[r²SCAN+rVV10] silver mercury indium telluride AgHg2InTe4 (I-42m): bulk modulus = 44 GPa
[DFT-r2SCAN] gadolinium ruthenium oxide GdRuO3 (Pnma): bulk modulus = 203 GPa